According to r2SCAN meta-GGA, tetragonal Pt<sub>2</sub>Mg<sub>2</sub>Sr [I4/mmm, tetragonal] has a volume per atom of 21.6 A^3/atom.